Calculated properties

Mg2AlB6 (R-3m) by PET-OMAD-S (machine-learned potential) → enthalpy of formation -0.13 eV atom⁻¹
LiScPtSn (F-43m) by PET-OMAD-S (machine-learned potential) (remark: without LO-TO splitting) → maximum zone-center phonon frequency (no LO-TO splitting) 353 cm^-1
Mg5Cd3C4 (P-43m) by MACE-MPA-0 (machine-learned potential) → mean atomic volume 15.0 Å³/atom
wurtzite AlP, (0001) plane strained biaxially by +2%, remaining dimensions unchanged by LDA → strain energy 10.54 meV atom⁻¹, average of the two in-plane principal stresses (tension taken as positive) 4.058 GPa
SrCa2As2 (P-3m1) by HSE06 → calculated min. direct gap 2.369 eV, direction-averaged hole mass m_h (harmonic mean) 0.510 m0
PbZn4Te3Se2 (C2/m) by r2SCAN → Zn-site bond length averaged over the 6 nearest neighbours 2.836 angstrom
BaSr2Tl4O9 (R32) by MACE-MPA-0+D3(BJ) (machine-learned potential) → lowest zone-center optical phonon frequency (negative if imaginary) -55.74 cm^-1
NiCo2Al3 (P4/mmm) by PET-OMat-S (machine-learned potential) (remark: without LO-TO splitting) → maximum zone-center phonon frequency (no LO-TO splitting) 364 cm^-1
K2Li2SeTe (P4mm), +2.4% strain along [110], no Poisson relaxation by LDA → strain energy 2.301 meV atom⁻¹, stress along the uniaxial loading direction (positive for tension) 1.188 GPa
Ge2SSe3 (P-1), on the lattice of Hf2SSe3 by r²SCAN+SOC (remark: doubtful: the gap is so narrow that the bands may be crossed or inverted) → calculated min. direct gap 0.215 eV
KRhS2 (R-3m) by GW (G0W0@r²SCAN) → calculated bandgap 0.34 eV
In2Al2As3N (Amm2) by HSE06 → average DOS within approximately ±0.2 eV of the Fermi level 0.060 states/eV per atom
CdGa2Te2Se2 (C2) by HSE06 → Ga-site bond length averaged over the 4 nearest neighbours 2.533 angstrom
TiAgF6 (P-1), ε_biax = +1% in the (001) plane by r2SCAN → net magnetic moment μ 0.12 Bohr magnetons per atom
Al4Se3Po2 (C2/m) by HSE06 → average DOS within approximately ±0.2 eV of the Fermi level 0.240 states/eV per atom
BaPtZn (P6_3/mmc) by r²SCAN-L (remark: doubtful) → average DOS within approximately ±0.2 eV of the Fermi level 0.455 states/eV per atom